First-principles data

| compound | space group | system | method | remark | result |
|---|---|---|---|---|---|
| Mg5HgS6 | P3m1 | - | PET-OMat-S (machine-learned potential) | - | lowest optical phonon at the zone centre (negative if imaginary) 29.41 cm⁻¹ |
| SnMgO2 | - | two-dimensional crystal, -2% in-plane biaxial strain | r2SCAN | doubtful | hole mass (harmonic mean over directions) 1.588 m_e |
| TiHfC2 | P4/mmm | - | MACE-MPA-0 (machine-learned potential) | without LO-TO splitting | highest zone-center phonon 608 cm-1 |
| tetragonal BaPbTi2O6 | P4/mmm, tetragonal | external pressure of 5 GPa | PBE | - | calculated smallest direct gap 1.971 eV |
| monoclinic SiSCl2 | C2/m, monoclinic | - | vdW-DF | - | density of states within about 0.2 eV of the Fermi level 0.256 states/eV per atom |
| hexagonal TaSiC2 | P6_3mc, hexagonal | - | PET-MAD-S 1.6 (machine-learned potential) | without LO-TO splitting | highest zone-center phonon 780 cm-1 |
| B1 yttrium bismuthide | - | - | PBEsol | - | volume 30.3 Å³/atom |
| tetragonal Sc2InN3 | I4/mmm, tetragonal | uniaxially strained by -2.25% along [001] | LDA | - | energy relative to the unstrained cell 5.874 meV/atom; uniaxial stress, positive in tension -7.582 GPa |
| cubic SnTiO3 | Pm-3m, cubic | - | LDA | - | Poisson's ratio (Hill average) 0.293; longitudinal speed of sound in a polycrystal 7.396 km/s; transverse speed of sound in a polycrystal 3.999 km/s; elastic Debye temperature 587.0 K |
| monoclinic La3Al3N2O6 | Cm, monoclinic | - | PBEsol | - | electron effective mass 0.46 m_e |
| antifluorite Na2Se | Fm-3m | - | WC | - | calculated smallest direct gap 2.059 eV |
| cubic SrRu2ZrO6 | Fm-3m, cubic | - | SevenNet-0 (machine-learned potential) | - | volume 12.1 Å³/atom |
| monoclinic HfVSe4 | P2/m, monoclinic | external pressure of 4 GPa | PBE | - | magnetic moment 0.19 μB/atom |
| orthorhombic SnO (tin monoxide) | Pmn2_1, orthorhombic | +1.8% shear deformation between [001] and [100] | PBE+D3(BJ) | - | lowest optical phonon at the zone centre (negative if imaginary) 95.68 cm⁻¹; mean electronic relative permittivity 7.475 |
| Ge3C2 | Imm2 | - | GFN1-xTB (tight binding) | - | volume 15.0 Å³/atom |
| B20 cobalt monogermanide | P2_13, cubic | external pressure of 15 GPa | LDA | - | lowest optical phonon at the zone centre (negative if imaginary) 158.8 cm⁻¹ |